DFT results

Ti20PtCu16P24Te8 (space group P-3m1) / r²SCAN / bulk modulus 98 GPa
SiNF (space group R3m) / r²SCAN+rVV10 / bulk modulus 85 GPa
MnAg3In2 (space group Pm) / r²SCAN / bulk modulus 82 GPa
Sr4SiTeSe (space group Pnma) / r²SCAN+rVV10 / bulk modulus 28 GPa
Mg5Ag9 (space group Cm) / DFT-LDA / bulk modulus 97 GPa
Ga2AlS4 (space group P-3m1) / r²SCAN+rVV10 / bulk modulus 40 GPa
Zr3Ru4Bi (space group P4/mmm) / r²SCAN+rVV10 / bulk modulus 178 GPa
PtSnI6 (space group R-3) / r²SCAN+rVV10 / bulk modulus 26 GPa